Computed values

formula  case  method  remark  result
NH$_2$/NH-terminated β-Si$_3$N$_4$(0001) (6.0 NH$_2$ nm⁻², 6.0 NH nm⁻²)  band of the Si-N stretch of NH2 bonded to Si (mixed with the motion of the slab's own bonds; rock of NH2 bonded to Si; 5 modes per cell) at the reacting site after the step N-H* + HfI4 → N-HfI3* + HI, 1.5 nm² per periodic cell  r²SCAN+rVV10  such values missed their lab check in r2SCAN+rVV10; the product may have lower forms  intensity-weighted ⟨ν̃_harm⟩ 857 1/cm; harmonic band position after H → D exchange 799 1/cm
alpha-cristobalite SiO$_2$ (101) surface carrying 4.9 × 10¹⁴ single silanols/cm²  band of the C-H stretch of CH3 bonded to N (one mode per cell) at the reacting site after the step B-O-H* + Hf(NMe2)4 → B-O-Hf(NMe2)3* + HNMe2 (earlier: BCl3 binds at O-H and loses Cl as HCl, then H2O replaces the grafted group's Cl with OH, releasing HCl (twice)), 1.6 nm² per periodic cell  rev-vdW-DF2  such values missed their lab check in r2SCAN+rVV10; the product may have lower forms  harmonic frequency 2919 1/cm
Ge(100)-(2×1)-H phase with all dimers doubly occupied as H–Ge–Ge–H  band of the Ge-H stretch of GeH bonded to three Ge (one mode per cell) at the reacting site before the step Ge-H* + Hf(NEtMe)4 → Ge-NEtMe* + HfH(NEtMe)3, 1.3 nm² per periodic cell  PBEsol  -  harmonic frequency 1997 1/cm
Mo(110) (clean)  band of the C-H stretch of CH2 bonded to three Mo (the lower in wavenumber of 2 such; one mode per cell) at the reacting site after the step Me* → CH2* + H* (earlier: Me is adsorbed alone), 1.1 nm² per periodic cell  r²SCAN+rVV10  such values missed their lab check in r2SCAN+rVV10; the product may have lower forms  harmonic frequency 2462 1/cm; 0→1 transition wavenumber (Morse oscillator estimate) 2328 1/cm; harmonic band position after H → D exchange 1799 1/cm